DFT results

With r2SCAN+rVV10, we obtain for bulk HfO2 in the Pca2_1 phase (stress-free) (remark: not checked against measurements) a spontaneous polarization normal to (111) (counted from cubic fluorite) of 32.0 μC/cm².